We ran PBEsol on $\mathrm{Sn_{Ge}}$–$\mathrm{Si_{Ge}}$ in Ge (at the measured lattice, charge 0, C3v symmetry) and found that its mean bond length d_Si–Ge from the defect Si to its 3 nearest Ge atoms (64-atom host supercell, 1×1×1 k-mesh) is 2.391 angstrom.